We ran r²SCAN + T-matrix and Boltzmann transport on titanium at the aluminum position in AlN (charge -1, 2 unpaired electrons, no free-carrier scattering, 1e20 defects/cm³) (remark: this method missed its lab check on dopants that give free carriers; the defect's scattering is probably a little low; leaves out scattering by the defect's spin or reorientation) and found that its average rate of phonon scattering by defects at 2 THz from bond-stiffness changes alone is 0.56 ns⁻¹, its average rate of phonon scattering by defects at 3 THz from bond-stiffness changes alone is 3.9 ns⁻¹, its average rate of phonon scattering by defects at 4 THz from bond-stiffness changes alone is 39 ns⁻¹, its average rate of phonon scattering by defects at 6 THz from bond-stiffness changes alone is 100 ns⁻¹, its average rate of phonon scattering by defects at 8 THz from bond-stiffness changes alone is 98 ns⁻¹ and its average rate of phonon scattering by defects at 12 THz from bond-stiffness changes alone is 77 ns⁻¹.

We ran HSE06 (partly with r²SCAN force constants) + T-matrix and Boltzmann transport on Cr on In's site in ZnInGaO4 in R3m (ordered model, neutral, 3 unpaired electrons, 1e20 defects/cm³) (remark: the same calculation in r2SCAN missed its lab check; leaves out scattering by the defect's spin or reorientation; the real, disordered material conducts heat much less well) and found that its average rate of phonon scattering by defects at 1 THz from bond-stiffness changes alone is 0.033 ns⁻¹ and its average rate of phonon scattering by defects at 1.5 THz from bond-stiffness changes alone is 0.17 ns⁻¹.

When silicon at the oxygen position in β-Ga2O3 in C2/m, #12 (threefold (two tetrahedral Ga neighbors) O site, neutral, Si relaxed off the site, 1e20 defects/cm³) is calculated with r²SCAN + T-matrix and Boltzmann transport (remark: this method missed its lab check; the longest shear waves are probably too slow), the average rate of phonon scattering by defects at 1 THz from bond-stiffness changes alone is 0.45 ns⁻¹.

We ran HSE06 (partly with r²SCAN force constants) + T-matrix and Boltzmann transport on interstitial B in wurtzite ZnO in P63mc (charge +3, no free-carrier scattering, 1e20 defects/cm³) (remark: the same calculation in r2SCAN missed its lab check on dopants that give free carriers; the defect's scattering is probably a little low; the longest shear waves are probably too slow; rough, as an atom is too loosely held to be harmonic) and found that its average rate of phonon scattering by defects at 0.5 THz from bond-stiffness changes alone is 0.47 ns⁻¹ and its average rate of phonon scattering by defects at 1 THz from bond-stiffness changes alone is 170 ns⁻¹.

We ran HSE06 (partly with r²SCAN force constants) + T-matrix and Boltzmann transport on germanium at the zinc position in ZnSe (charge +2, no free-carrier scattering, 1e20 defects/cm³) (remark: the same calculation in r2SCAN missed its lab check on dopants that give free carriers; the defect's scattering is probably a little low; the change in the bonds probably reaches beyond the atoms calculated) and found that its average rate of phonon scattering by defects at 0.5 THz from bond-stiffness changes alone is 0.022 ns⁻¹, its average rate of phonon scattering by defects at 1 THz from bond-stiffness changes alone is 0.45 ns⁻¹, its average rate of phonon scattering by defects at 1.5 THz from bond-stiffness changes alone is 7.6 ns⁻¹, its average rate of phonon scattering by defects at 2 THz from bond-stiffness changes alone is 65 ns⁻¹ and its average rate of phonon scattering by defects at 3 THz from bond-stiffness changes alone is 42 ns⁻¹.

When Cd on Si's site in beta-Si3N4 in P63/m (charge -2, no free-carrier scattering, 1e20 defects/cm³) is calculated with r²SCAN + T-matrix and Boltzmann transport (remark: this method missed its lab check on dopants that give free carriers; the defect's scattering is probably a little low; this method makes the pure crystal's conductivity far too high), the average rate of phonon scattering by defects at 2 THz from bond-stiffness changes alone is 2.8 ns⁻¹, the average rate of phonon scattering by defects at 3 THz from bond-stiffness changes alone is 45 ns⁻¹, the average rate of phonon scattering by defects at 4 THz from bond-stiffness changes alone is 130 ns⁻¹, the average rate of phonon scattering by defects at 6 THz from bond-stiffness changes alone is 300 ns⁻¹, the average rate of phonon scattering by defects at 8 THz from bond-stiffness changes alone is 200 ns⁻¹ and the average rate of phonon scattering by defects at 12 THz from bond-stiffness changes alone is 150 ns⁻¹.

We ran r²SCAN + T-matrix and Boltzmann transport on Re on Mg's site in MgO in Fm-3m (charge -1, no free-carrier scattering, 1e20 defects/cm³) (remark: this method missed its lab check on dopants that give free carriers; the defect's scattering is probably a little low) and found that its average rate of phonon scattering by defects at 2 THz from bond-stiffness changes alone is 1.1 ns⁻¹, its average rate of phonon scattering by defects at 3 THz from bond-stiffness changes alone is 6.4 ns⁻¹, its average rate of phonon scattering by defects at 4 THz from bond-stiffness changes alone is 26 ns⁻¹, its average rate of phonon scattering by defects at 6 THz from bond-stiffness changes alone is 140 ns⁻¹, its average rate of phonon scattering by defects at 8 THz from bond-stiffness changes alone is 120 ns⁻¹ and its average rate of phonon scattering by defects at 12 THz from bond-stiffness changes alone is 150 ns⁻¹.

When substitutional tellurium in cubic diamond (C) (charge +1, 1 unpaired electron, no free-carrier scattering, 1e20 defects/cm³) is calculated with HSE06 (partly with r²SCAN force constants) + T-matrix and Boltzmann transport (remark: the same calculation in r2SCAN missed its lab check on dopants that give free carriers; leaves out scattering by the defect's spin or reorientation; from a small supercell, whose images affect the defect strongly), the average rate of phonon scattering by defects at 4 THz from bond-stiffness changes alone is 8.9 ns⁻¹, the average rate of phonon scattering by defects at 6 THz from bond-stiffness changes alone is 290 ns⁻¹, the average rate of phonon scattering by defects at 8 THz from bond-stiffness changes alone is 190 ns⁻¹, the average rate of phonon scattering by defects at 12 THz from bond-stiffness changes alone is 160 ns⁻¹, the average rate of phonon scattering by defects at 16 THz from bond-stiffness changes alone is 140 ns⁻¹ and the average rate of phonon scattering by defects at 24 THz from bond-stiffness changes alone is 120 ns⁻¹.

When tantalum at the gallium position in GaAs (charge +2, no free-carrier scattering, 1e20 defects/cm³) is calculated with HSE06 (partly with r²SCAN force constants) + T-matrix and Boltzmann transport (remark: the same calculation in r2SCAN missed its lab check on dopants that give free carriers; the defect's scattering is probably a little low; from a small supercell, whose images affect the defect strongly), the average rate of phonon scattering by defects at 0.5 THz from bond-stiffness changes alone is 0.064 ns⁻¹, the average rate of phonon scattering by defects at 1 THz from bond-stiffness changes alone is 1.4 ns⁻¹, the average rate of phonon scattering by defects at 1.5 THz from bond-stiffness changes alone is 11 ns⁻¹, the average rate of phonon scattering by defects at 2 THz from bond-stiffness changes alone is 52 ns⁻¹, the average rate of phonon scattering by defects at 3 THz from bond-stiffness changes alone is 51 ns⁻¹ and the average rate of phonon scattering by defects at 4 THz from bond-stiffness changes alone is 42 ns⁻¹.

When gold at the carbon position in 3C-SiC (charge +2, 1 unpaired electron, no free-carrier scattering, 1e20 defects/cm³) is calculated with r²SCAN + T-matrix and Boltzmann transport (remark: this method missed its lab check on dopants that give free carriers; the defect's scattering is probably a little low; leaves out scattering by the defect's spin or reorientation; rough, as its electronic state depends on the k-points; its structure depends on the supercell's size), the average rate of phonon scattering by defects at 2 THz from bond-stiffness changes alone is 0.47 ns⁻¹, the average rate of phonon scattering by defects at 3 THz from bond-stiffness changes alone is 190 ns⁻¹, the average rate of phonon scattering by defects at 4 THz from bond-stiffness changes alone is 9.9 ns⁻¹, the average rate of phonon scattering by defects at 6 THz from bond-stiffness changes alone is 220 ns⁻¹, the average rate of phonon scattering by defects at 8 THz from bond-stiffness changes alone is 160 ns⁻¹ and the average rate of phonon scattering by defects at 12 THz from bond-stiffness changes alone is 120 ns⁻¹.

When interstitial Ni in zinc-blende AlP in F-43m (neutral, 1e20 defects/cm³) is calculated with HSE06 (partly with r²SCAN force constants) + T-matrix and Boltzmann transport (remark: the same calculation in r2SCAN missed its lab check; rough, as an atom is too loosely held to be harmonic), the average rate of phonon scattering by defects at 1 THz from bond-stiffness changes alone is 0.032 ns⁻¹, the average rate of phonon scattering by defects at 1.5 THz from bond-stiffness changes alone is 0.23 ns⁻¹, the average rate of phonon scattering by defects at 2 THz from bond-stiffness changes alone is 1.3 ns⁻¹, the average rate of phonon scattering by defects at 3 THz from bond-stiffness changes alone is 110 ns⁻¹, the average rate of phonon scattering by defects at 4 THz from bond-stiffness changes alone is 110 ns⁻¹ and the average rate of phonon scattering by defects at 6 THz from bond-stiffness changes alone is 54 ns⁻¹.

We ran HSE06 (partly with r²SCAN force constants) + T-matrix and Boltzmann transport on an interstitial nickel atom in bixbyite In2O3 in Ia-3, #206 (charge +4, no free-carrier scattering, 1e20 defects/cm³) (remark: the same calculation in r2SCAN missed its lab check on dopants that give free carriers; the defect's scattering is probably a little low) and found that its average rate of phonon scattering by defects at 0.5 THz from bond-stiffness changes alone is 0.50 ns⁻¹, its average rate of phonon scattering by defects at 1 THz from bond-stiffness changes alone is 8.0 ns⁻¹, its average rate of phonon scattering by defects at 1.5 THz from bond-stiffness changes alone is 42 ns⁻¹, its average rate of phonon scattering by defects at 2 THz from bond-stiffness changes alone is 160 ns⁻¹, its average rate of phonon scattering by defects at 3 THz from bond-stiffness changes alone is 190 ns⁻¹ and its average rate of phonon scattering by defects at 4 THz from bond-stiffness changes alone is 200 ns⁻¹.

We ran PBEsol (partly with r²SCAN force constants) + T-matrix and Boltzmann transport on chromium at the hafnium position in baddeleyite-type HfO2 (charge -1, 3 unpaired electrons, no free-carrier scattering, 1e20 defects/cm³) (remark: the same calculation in r2SCAN missed its lab check on dopants that give free carriers; the defect's scattering is probably a little low; leaves out scattering by the defect's spin or reorientation; the host's anharmonic force constants fit less well than usual) and found that its average rate of phonon scattering by defects at 1.5 THz from bond-stiffness changes alone is 1.4 ns⁻¹, its average rate of phonon scattering by defects at 2 THz from bond-stiffness changes alone is 6.3 ns⁻¹, its average rate of phonon scattering by defects at 3 THz from bond-stiffness changes alone is 48 ns⁻¹, its average rate of phonon scattering by defects at 4 THz from bond-stiffness changes alone is 48 ns⁻¹, its average rate of phonon scattering by defects at 6 THz from bond-stiffness changes alone is 48 ns⁻¹ and its average rate of phonon scattering by defects at 8 THz from bond-stiffness changes alone is 62 ns⁻¹.